Computed values

Within GGA-PBEsol, TaVO5 (I4mm) (at 4 GPa) is found to have a volumetric change of -2.638 %.
O6 Sr2 Ti1 Zr1 (No. 87) (under 4 GPa) was studied in GGA-PBE, where its volumetric change equals -2.424 %.
Ge1 O4 Zr1 (No. 115) (under 12 GPa) was studied in GGA-PBEsol, where its volumetric change equals -5.944 %.
Mg1 O2 Zn1 (No. 160) (under 6 GPa) was studied in GGA-PBE, where its volumetric change equals -4.367 %.
Within GGA-PBEsol, Cl1 P1 Zr1 (No. 115) (under 2 GPa) is found to have a volumetric change of -2.196 %.
tetragonal ZrAl3 (under 2 GPa) was studied in r²SCAN, where its volumetric change equals -1.729 %.
Li2 Na2 Se3 Te1 (No. 156) (under 0.5 GPa) was studied in GGA-PBE, where its volumetric change equals -1.957 %.
klockmannite CuSe (P63/mmc) (at 9 GPa) was studied in GGA-PBEsol, where its volumetric change equals -8.908 %.
Within GGA-PBEsol, Co3 Fe4 Rh1 (No. 123) (under 9 GPa) is found to have a volumetric change of -3.691 %.
Re1 S1 Te1 (No. 187) (under 8 GPa) was studied in PBE+D3(BJ), where its volumetric change equals -11.04 %.
CaCu2Si2 (I4/mmm) (at 8 GPa) was studied in LDA, where its volumetric change equals -6.166 %.
I1 P1 Zn2 (No. 160) (under 0.5 GPa) was studied in GGA-PBEsol, where its volumetric change equals -1.708 %.
Cu6 Ir1 Rh1 (No. 187) (under 4 GPa) was studied in GGA-PBEsol, where its volumetric change equals -1.900 %.
Within PBE+D3(BJ), Mo1 Nb1 Se2 Te2 (No. 187) (under 4.5 GPa) is found to have a volumetric change of -7.607 %.
Within rVV10, C2 Si1 Sn3 (No. 156) (under 4 GPa) is found to have a volumetric change of -6.463 %.
Within GGA-PBE, Ba2TiPbO6 (P4/mmm) (at 2.5 GPa) is found to have a volumetric change of -1.891 %.
hexagonal Ni2In (under 6 GPa) was studied in GGA-PBE, where its volumetric change equals -3.938 %.
Within GGA-PBE, Ge1 O12 Si1 Sn2 Zn4 (No. 146) (under 10 GPa) is found to have a volumetric change of -4.710 %.
GeSb2S4 (R3m) (at 6 GPa) was studied in rVV10, where its volumetric change equals -10.53 %.
Mo1 Nb1 S3 Se1 (No. 156) (under 3 GPa) was studied in PBE+D3(BJ), where its volumetric change equals -4.720 %.
Within GGA-PBE, Hf1 Zr1 (No. 187) (under 4.5 GPa) is found to have a volumetric change of -4.078 %.
S2 Sb2 Te1 (No. 139) (under 4 GPa) was studied in GGA-PBEsol, where its volumetric change equals -5.751 %.
kesterite Cu2ZnSnSe4 (under 2 GPa) was studied in GGA-PBE, where its volumetric change equals -3.229 %.
Hf1 O6 Pb2 Ti1 (No. 123) (under 20 GPa) was studied in GGA-PBEsol, where its volumetric change equals -8.624 %.
Within GGA-PBEsol, C5 Nb1 Ta2 W2 (No. 166) (under 2.5 GPa) is found to have a volumetric change of -0.688 %.
Within r²SCAN, Cl2 Cu2 Mg3 O4 (No. 139) (under 6 GPa) is found to have a volumetric change of -12.24 %.
Within GGA-PBEsol, Mg1 O4 Zn3 (No. 156) (under 3 GPa) is found to have a volumetric change of -2.037 %.
Mo1 N1 W1 (No. 160) (under 4.5 GPa) was studied in GGA-PBEsol, where its volumetric change equals -1.237 %.
Within GGA-PBEsol, Se1 Sn2 Te1 (No. 166) (under 1.5 GPa) is found to have a volumetric change of -2.742 %.
In2Ga3PAs4 (R3m) (at 4 GPa) was studied in GGA-PBEsol, where its volumetric change equals -5.325 %.
CoBC (P-6m2) (at 3 GPa) was studied in GGA-PBE, where its volumetric change equals -1.457 %.
Within GGA-PBE, AgCu11Al4 (P-4m2) (at 3 GPa) is found to have a volumetric change of -2.213 %.